Calculated properties

Crystal, Symmetry, System, Method, WF [eV]
cubic IrInBi(110) surface, "F-43m, #216", 6.8 Å film, DFT (LDA), 4.59
rhombohedral Si2CGe(11-20) surface, "R3m, #160", 5.1 Å film, DFT-PBE, 4.78
orthorhombic CdZnO2(010) surface, "Pmn21, #31", 18.3 Å film, DFT-PBEsol, 5.56
tetragonal RuPd2NiGe2(001) surface, "P-4m2, #115", 12.8 Å film, DFT-PBEsol, 4.78